Simulation summary

a shorted capacitor of tetragonal (P4mm) KNbO3 (001) between Ru-ended RuAl(001) electrodes (16 cation planes thick, ending in NbO2 below and KO above, CsCl-type RuAl strained to fit the film, abrupt single-domain model) was studied in PBEsol with a finer k-mesh on r²SCAN+rVV10 geometries (remark: not checked against measurements; the electrode is strained by up to 5.8%), where its energy difference between polarization states (up minus down) equals 0.10 J m⁻².
Within r²SCAN+rVV10, F-covered Rh(111) at a coverage of 5.4 F atoms/nm², starting from the clean surface (0.75 nm^2 surface supercell) (remark: r2SCAN+rVV10's magnetism here may be an artefact) is found to have a q_Rh from Bader analysis before modification, averaged over surface Rh that will bond to 1 added F of -0.05 e, a mean Bader charge of surface Rh bonded to 1 added F, after modification of 0.20 e, a mean Rh–Rh back-bond length before modification, for back bonds that stay intact, surface Rh bonded to 1 of the added F of 2.668 Å and an avg. Rh-Rh back bond length, modified surface, intact bonds, surface Rh with 1 added F of 2.668 Å.
A gain peak (mostly the O-H stretch of OH bonded to Hf) in the infrared difference spectrum (after less before, reacting groups only, field normal to the surface, 20 cm-1 line width) of the step Hf-O-H* + AlMe3 → Hf-O-AlMe2* + CH4 (earlier: HfCl4 binds at O-H and loses Cl as HCl, then H2O replaces the grafted group's Cl with OH, releasing HCl (three times)) on hydroxylated α-cristobalite SiO$_{2}$(101) (single silanols, 4.9 OH/nm²) (supercell cross-section 1.6 nm²) was studied in r²SCAN+rVV10 (remark: not checked against measurements; the product may have lower forms), where its IR band strength gained per cell, quoted for a single line with the same peak height equals 53 km/mol.
Within DD-r²SCAN, Cd$_{Zr}$ in monoclinic zirconium oxide (space group P2$_{1}$/c, no. 14) (total magnetization (μB): 2 for q = +2, 1 for q = +1) (remark: the same atoms are lower as another defect; such values missed their lab check) is found to have an effective harmonic phonon energy of the q = +2 potential energy curve in the +2/+1 configuration coordinate diagram of 31 meV, a reorganisation energy λ for q = +1, starting at the q = +2 equilibrium geometry of 1.26 eV, a S (q = +1, from the q = +2 geometry) of 31, an effective harmonic phonon energy of the q = +1 potential energy curve in the +2/+1 configuration coordinate diagram of 35 meV and a PL FWHM (0 K, electron capture, initial charge +2) of 0.50 eV.
Within rev-vdW-DF2 on r²SCAN+rVV10 geometries, one Nb atom on free-standing monolayer 1T-PtS2 with two S vacancies, one in each face and as close as they can be (remark: the same calculation in r2SCAN+rVV10 missed its lab check; may not be converged; the empty opening is metastable) is found to have an E$_{TS}$ − E$_{free}$ atom for penetration through the sheet of -5.77 eV.
Within binary-encounter-Bethe (BEB) theory on G0W0 levels//ωB97X-D3(BJ), gaseous GaF (name: gallium monofluoride) (remark: not checked against measurements) is found to have an electron-impact TICS at 100 eV of 4.41 Å², an electron-impact TICS at 200 eV of 3.95 Å², an electron-impact TICS at 500 eV of 2.69 Å² and an electron-impact TICS at 1000 eV of 1.77 Å².
Within transition-state theory on r²SCAN+rVV10, the etch step CHF3(g) → CF (on 3 Ta) + F (on 1 Ta) + F (on 3 Ta) + H (on 1 Ta), where that H hasn't left its own atom, but only leans on the surface (CHF3 breaking its C-F bond) on clean θ-phase TaN(0001) surface with tantalum termination (0.89 nm^2 surface supercell) (remark: not checked against measurements; a structure isn't fully relaxed; its electronic state is in doubt; the surface is metastable, as it has a lower form) is found to have a log10 of the gas-surface reaction rate per open site in s⁻¹ at 1 Torr and 25 °C, gas phase as the initial state of -3.9, a log10 of the gas-surface reaction rate per open site in s⁻¹ at 1 Torr and 250 °C, gas phase as the initial state of -1.0 and a log10 of the gas-surface reaction rate per open site in s⁻¹ at 1 Torr and 600 °C, gas phase as the initial state of 0.8.
The etch step (*Ge)(*GeF)2GeF + NH3(g) → (*Ge)(*GeF)2Ge(NH2) + HF(g) (NH3 replacing F) on Ge(110) with one F on each top Ge atom (1.36 nm^2 surface supercell) was studied in r²SCAN+rVV10, where its length of the Ge–N bond formed in the reaction, in the product geometry equals 1.82 Å.
Within r²SCAN+rVV10, the etch step (*N)3Si(NH2) + HF(g) + HF(g) → (*N)3SiF + HF(g) + NH3(g) (HF replacing NH2, with a second HF as the proton's relay) on amorphous Si3N4 with 4.3 NH2 and 4.3 NH per nm² (at the Si that starts bonded to N at 1.72, N at 1.75, N at 1.77 and N at 1.77 Å, whose 1.72 Å bond breaks, 1.16 nm² cell) (remark: not checked against measurements; a proton is already shared or passed in the adsorbed state; one patch of a glass that a learned potential made; one site of one small amorphous model; the surface is metastable, as it has a lower form) is found to have a ΔE$_{ads}$ of the co-adsorbed reactant pair (negative if favorable) of -1.93 eV.
polar orthorhombic (Pca21) ZrO$_{2}$ with Be on 3.12% of the cation sites and compensating vacancies on 1.56% of the O sites (epitaxially strained to the (111) plane of the polar phase at 0% biaxial strain, in its own lowest-energy orientation, single Zr$_{31}$BeO$_{63}$ SQS) was studied in PBEsol (remark: not checked against measurements), where its smallest of the three pseudocubic lattice parameters equals 5.054 Å, its pseudocubic lattice parameter b$_{pc}$, with a$_{pc}$ ≤ b$_{pc}$ ≤ c$_{pc}$ equals 5.065 Å and its largest of the three pseudocubic cell lengths equals 5.259 Å.
Within r²SCAN+rVV10, CH3CH2SH on pristine IrO$_{2}$(110) (molecular adsorption, coverage 0.83 nm⁻²) (remark: this method missed its lab check; the thin slab distorts; at best metastable, as a reacted form is lower in r2SCAN+rVV10) is found to have an adsorption energy E$_{ads}$ (negative = exothermic) of -3.07 eV.
Vacancy-mediated gold diffusion in cubic RhAl (rhodium aluminide) (space group Pm$\bar{3}$m, no. 221) (substituting for Rh, as a complex with a vacant Rh site) was studied in r2SCAN (remark: not checked against measurements; an upper bound; activation energies built on it missed their lab check), where its 3D migration barrier equals 3.66 eV and its maximum saddle-point energy of the dopant-moving jumps, with the lowest dopant–vacancy pair as zero equals 2.54 eV.
Within DD-PBE0 on HSE06 geometries, a nearest-neighbor O$_{N}$–O$_{N}$ pair in h-boron nitride (at the measured lattice, charge +1, spin 1/2, about Cs symmetry, nucleus: O with 3 B at 1.45 to 1.56 Å, part of the defect, 1.56 Å from the atom with the most spin, mean of 2 alike) is found to have an isotropic hyperfine interaction with the oxygen-17 nucleus of -66.7 MHz, an anisotropic part b of the ¹⁷O hyperfine interaction (A∥ = a$_{iso}$ + 2b) of -6.74 MHz, a ¹⁷O C$_{Q}$ of 5.72 MHz and a Voronoi spin population of the atom of 0.053 electrons.
A Zn atom (bonded to 5 O; 3.61 Å from the defect) at interstitial H (charge +1; as a hydroxyl; nearest metals Zn at 2.4 Å, Zn at 2.4 Å, In at 2.5 Å, In at 2.6 Å and In at 2.7 Å) in non-crystalline In–Ga–Zn oxide with [In]:[Ga]:[Zn] = 2:1:3 was studied in HSE06 on r²SCAN geometries (remark: such values missed their lab check; a learned potential made the glass), where its C_Q(⁶⁷Zn) equals -9.9 MHz.
Within G0W0@ωB97X-D3(BJ)//ωB97X-D3(BJ), gaseous Y(EtCp) (name: (ethylcyclopentadienyl)yttrium) (remark: not checked against measurements; a ground state's spin is unsure) is found to have an IE of occupied level 19, numbered from the top with degenerate levels merged of 33.0 eV.
Within RPBE on r²SCAN geometries, vacancy-mediated zinc diffusion in cubic AlIr (space group Pm$\bar{3}$m, no. 221) (substituting for Ir, as a complex with a vacant Ir site) (remark: not checked against measurements; an upper bound; activation energies built on it missed their lab check) is found to have a 3D migration barrier of 4.29 eV and a maximum saddle-point energy of the dopant-moving jumps, with the lowest dopant–vacancy pair as zero of 0.98 eV.
One impact of a neutral 25 eV Ne atom on monolayer of MoS2 (incident along the normal, aimed at a point 0.1 Å from the highest Mo atom, on a line that passes 1.77 Å from S at the top and 1.80 Å from S at the top, slab at 0 K, at the moment of the greatest force on the projectile) was studied in HSE06 on r²SCAN geometries (remark: not checked against measurements; one trajectory, not a mean), where its potential energy change ΔE$_{pot}$ from the resting slab and far-off projectile equals 18.86 eV.
Mo$_{Sn}$ in rutile tin(IV) oxide (space group P4$_{2}$/mnm, no. 136) (lowest-energy structure taken separately for each charge) was studied in DD-r²SCAN (remark: not checked against measurements), where its V$_{rel}$ (q = 0) equals -1.3 Å3.
Within CCSD(T)//ωB97X-D3(BJ), the gas-phase dissociation ZrCl3(O2CH) → ZrCl2(O2CH) + Cl (remark: not checked against measurements) is found to have a bond dissociation energy D_0 of 4.72 eV.
Sb$_{Mg}$ in cubic MgSe$_{8}$Zn$_{7}$ (space group F$\bar{4}$3m, no. 216) (atomically ordered alloy, each species in equilibrium with its pure elemental phase) was studied in r²SCAN with HSE06 band edges (remark: not checked against measurements), where its formation energy (E$_{F}$ = E$_{g}$/2) equals 3.96 eV and its preferred defect charge q with the electron chemical potential at mid-gap equals 1 e.
cubic HfC (hafnium(IV) carbide) (space group Fm$\bar{3}$m, no. 225) (under uniaxial tension along [100], all other stress components relaxed) was studied in RPBE (remark: past the first instability in r2SCAN), where its σ$_{true}$ (tension, ε = 25%) equals 29.2 GPa.
a t-Hf$_{0.5}$Zr$_{0.5}$O$_{2}$ (001) slab in vacuum (P42/nmc, 6 cation layers) (orientation given for a 3.6 Å × 3.6 Å × 5.2 Å cell, alternating hafnium and zirconium planes, biaxial strain ε = +1.5%, bare surfaces) was studied in r²SCAN+rVV10 (remark: not checked against measurements; it may have no barrier to the lower form; only metastable), where its surface excess stress parallel to the cell edge of length 5.14 Å (positive values indicate tension) equals -2.27 N/m, its surface stress τ transverse to the 5.14 Å unit-cell edge (τ > 0 tensile) equals -2.25 N/m and its magnitude of the surface shear stress along the 5.14 Å cell edge equals 3.34 N/m.
the encounter complex of Pt(CH$_{3}$)$_{2}$ and PH$_{3}$ en route to the oxidative-addition product PtH(CH$_{3}$)$_{2}$(PH$_{2}$) in the gas phase (spin multiplicity 1) was studied in ωB97X-D3(BJ), where its d(P–H) for the bond broken by the reaction equals 1.41 Å, its P-H Mayer bond order (bond broken by the reaction) equals 0.95, its Pt–P separation for the bond created by the reaction equals 2.28 Å, its Pt-P MBO (bond formed on reaction) equals 0.86, its Pt–H separation for the bond created by the reaction equals 3.18 Å and its Pt-H MBO (bond formed on reaction) equals 0.00.
thermal ALD of TiSi$_{2}$ on Si/Ti-terminated C54-TiSi$_{2}$(131) (axes a < b < c) from TiBr$_{4}$, then SiCl$_{4}$, then H$_{2}$ (doses: 10 Pa for 2 s then 100 Pa for 10 s then 100 Pa for 10 s, with 5 s purges) was studied in a mean-field microkinetic model on r²SCAN+rVV10//rev-vdW-DF2 (worse than guessing on published processes) (remark: this model missed its lab check; some by-products' volatility is assumed; no growth of TiSi2; that may be false, as this functional puts deposition too far uphill; not yet steady), where its net growth per cycle (GPC) of Si at 300 °C equals 0.015 atoms/nm² and its net growth per cycle (GPC) of Ti at 300 °C equals 0.00 atoms/nm².